Calculated properties

Task: estimate the r²SCAN result for tantalum vacancy defect in the amorphous phase of Ta39Al14N47 (unweighted average over sites) (remark: not checked against measurements; a learned potential made the glass; sites were chosen for an easy hop of the host's atom).
Answer: energy barrier for a neighboring Ta atom to hop into the vacancy 1.47 eV